Simulation summary

- La2SeS2 (Pnma): r2SCAN+D4 average volume per atom 25.9 Å³ per atom
- La3TlN (Pm-3m): PBE ΔEf -0.82 eV/atom
- NiVO₃ (P1̄): HSE06 computed band gap 2.68 eV
- CeScN2 (R-3m): r2SCAN theoretical density 6.45 g/cm³, crystal binding energy relative to isolated atoms 6.23 eV/atom, DOS at the Fermi level 0.347 per eV per atom